Simulation summary

NiCoCl6 (space group P-31m), uniaxially strained by +3% along [0001]
functional: rev-vdW-DF2
mean transverse strain ε_trans: -0.358 %

chalcopyrite silver gallium telluride, uniaxially strained by +0.5% along [110]
functional: hybrid DFT (HSE06)
mean transverse strain ε_trans: -0.159 %

Nb11Ti (space group Cmmm), uniaxially strained by -2% along [100]
functional: DFT (r2SCAN)
mean transverse strain ε_trans: 0.907 %

Sr2CoGe (space group R3m), -1% uniaxial strain along [0001]
functional: DFT (r2SCAN)
mean transverse strain ε_trans: 0.086 %

Ti4Al3 (space group P6/mmm), -1% uniaxial strain along [11-20]
functional: DFT (r2SCAN)
mean transverse strain ε_trans: 0.175 %

AgPdK5O2 (space group P4/mmm), uniaxially strained by +2% along [001]
functional: hybrid DFT (HSE06)
mean transverse strain ε_trans: -0.331 %

Ir2SrP2 (space group I4/mmm), uniaxially strained by -1.5% along [110]
functional: DFT (r2SCAN)
mean transverse strain ε_trans: 0.394 %

Sn2LaCsO6 (space group P4/mmm), uniaxially strained by -1% along [001]
functional: DFT (r2SCAN)
mean transverse strain ε_trans: 0.254 %